Computed values

| Crystal | Symmetry | System | Method | Remark | Result |
|---|---|---|---|---|---|
| monoclinic HfO₂ | - | Zr at the Hf position neighboring a vacant O site, 3-coordinate O site, mean O–Hf bond length 2.08 Å, spin-only moments 0 μB (charge +2) and 1 μB (charge +1) | r2SCAN | - | ΔQ (+2/+1) 3.18 amu^½ Å; peak atomic displacement for the +2/+1 charge-state pair 0.20 Å |
| 4H-CSi | P6₃mc, hexagonal | Ca at the Si position, k configuration on the Si sublattice, M(q = 0) = 2 μ_B, M(q = -1) = 1 μ_B | HISS | the spin is unsure | ΔQ (0/-1) 1.13 amu^½ Å; peak atomic displacement for the 0/-1 charge-state pair 0.11 Å |
| GaN | - | Si at the Ga position neighboring a vacant N site, N↑ − N↓ equivalent to 1 μB at q = +1 and 0 μB at q = 0 | HISS | the pair isn't bound at some charges | ΔQ (+1/0) 4.70 amu^½ Å; peak atomic displacement for the +1/0 charge-state pair 0.31 Å |
| α-quartz O₂Si | P3₂21, trigonal | Se at the O position, M_tot = 1 μ_B at q = -1, M_tot = 0 μ_B at q = -2, metastable state at q = -1 | HSE06 | one charge is never the lowest (negative U) | ΔQ (-1/-2) 3.86 amu^½ Å; peak atomic displacement for the -1/-2 charge-state pair 0.32 Å |
| β-N₄Si₃ | - | Ge at the N position, at the N site with 3 Si neighbors (average distance 1.74 Å), spin moment 1 μB in the 0 charge state and 0 μB in the -1 charge state, with the 0 charge state in a metastable structure | r2SCAN | one charge is never the lowest (negative U); it has rearranged away from the named sites | ΔQ (0/-1) 6.59 amu^½ Å; peak atomic displacement for the 0/-1 charge-state pair 0.72 Å |
| diamond cubic Si | Fd-3m | vacancy of Si next to interstitial F, net spin 0 μB at charge +1 and 1 μB at charge 0 | DD-r2SCAN | - | ΔQ (+1/0) 4.42 amu^½ Å; peak atomic displacement for the +1/0 charge-state pair 0.43 Å |
| corundum (Al₂O₃) | - | Rh at the Al position, N↑ − N↓ equivalent to 1 μB at q = -1 and 2 μB at q = -2 | r2SCAN | - | ΔQ (-1/-2) 1.93 amu^½ Å; peak atomic displacement for the -1/-2 charge-state pair 0.15 Å |
| MgO | - | P at the O position, N↑ − N↓ equivalent to 0 μB at q = +5 and 1 μB at q = +4 | HISS | it has rearranged away from the named sites; one charge is never the lowest (negative U); an unsure charge correction | ΔQ (+5/+4) 6.64 amu^½ Å; peak atomic displacement for the +5/+4 charge-state pair 0.71 Å |